HSE06 hybrid DFT run on NaICl in P1 (remark: doubtful) finished: reciprocal of the direction-averaged inverse hole effective mass = 1.061 m0